Simulation summary

- trigonal Si<sub>2</sub>CGe (#156), +2.4% biaxial strain in the (0001) plane, other dimensions held: DFT-PBEsol density of states within about 0.2 eV of the Fermi energy 0.235 states/eV per atom, mean Fermi speed 4.682 10⁵ m/s, direction-averaged Drude plasma frequency 3.240 eV, ω<sub>p</sub> (basal plane) 3.701 eV, free-carrier plasma energy in the c direction 2.024 eV, (ρλ)_avg over directions 24.86 10⁻¹⁶ Ω m²
- CuInSn (R-3m): DFT-r2SCAN formation energy from the elements 0.0 eV atom⁻¹
- tetragonal Li<sub>4</sub>OBr<sub>2</sub> (#139): optPBE-vdW mean atomic volume 15 Å3/atom
- 1T-platinum disulfide, -3% biaxial strain in the (10-10) plane: DFT (LDA) lowest ω<sub>opt</sub>(Γ) (< 0 if imaginary) 290.3 cm^-1
- tetragonal Ti<sub>3</sub>Zn<sub>2</sub>In (#123): DFT-PBEsol lowest ω<sub>opt</sub>(Γ) (< 0 if imaginary) 87.21 cm^-1
- Mo2RuNi (Pmmm): DFT-r2SCAN calculated band gap 0.0 eV
- rhombohedral Ga<sub>4</sub>P<sub>3</sub>Sb (#160): DFT-r2SCAN lowest ω<sub>opt</sub>(Γ) (< 0 if imaginary) 48.32 cm^-1, directionally averaged lattice thermal conductivity κ<sub>L</sub> at 300 K 25.11 W/m-K, in-plane (⊥ c) lattice thermal conductivity at 300 K 29.82 W/m-K, average lattice thermal conductivity of the isotopically pure crystal at 300 K 26.05 W/m-K
- tetragonal Cu<sub>3</sub>InSb<sub>2</sub> (#139): PET-OMat-S (machine-learned potential) mean atomic volume 20 Å3/atom
- tetragonal NaPtAgGe<sub>2</sub> (#119): DFT-HSE06 (remark: without LO-TO splitting) highest Γ-point phonon frequency 228 cm^-1
- triclinic RbGaBr<sub>2</sub>Cl (#2): DFT-HSE06 calculated band gap 4.4 eV
- rhombohedral AuLaO<sub>2</sub> (#166): DFT-PBEsol static dielectric constant ε<sub>0</sub> 13
- orthorhombic AlBN<sub>2</sub> (#26), at 4 GPa: DFT-r2SCAN (remark: without LO-TO splitting) highest Γ-point phonon frequency 1028 cm^-1
- tetragonal AgCoPd<sub>2</sub>As<sub>2</sub> (#115): DFT-HSE06 (remark: doubtful) formation energy from the elements -0.1 eV atom⁻¹
- orthorhombic La<sub>3</sub>Y<sub>3</sub>Zn<sub>3</sub>AlGa<sub>2</sub> (#44): HISS+SOC density of states within about 0.4 eV of the Fermi energy 0.535 states/eV per atom
- monoclinic Ca<sub>2</sub>P<sub>2</sub>O<sub>7</sub> (calcium pyrophosphate) (#12): DFT-HSE06 calculated band gap 7.2 eV; vs experiment: Ca2P2O7 (phase not stated): optical gap 8.3 eV
- orthorhombic Rb<sub>5</sub>H<sub>4</sub>Cl (#71): SOGGA static dielectric constant ε<sub>0</sub> 9